Computed values

One Cl2 molecule in compacted amorphous SiO2 (at one cell's bottleneck, in a ring of 9 Si and 9 O atoms, centred 1.81 Å from the nearest atom of the undisturbed glass, closest contact Cl to O 2.54 Å, at the transition state) was studied in r2SCAN+rVV10 (remark: the glass is a bond-switching model; for the intact gas, which may also react with the glass), where its harmonic wavenumber of the guest with the glass held still (highest mode) equals 530 cm-1, its harmonic wavenumber of the guest with the glass held still (2nd highest mode) equals 310 cm-1, its harmonic wavenumber of the guest with the glass held still (3rd highest mode) equals 230 cm-1, its harmonic wavenumber of the guest with the glass held still (4th highest mode) equals 170 cm-1 and its harmonic wavenumber of the guest with the glass held still (5th highest mode) equals 160 cm-1.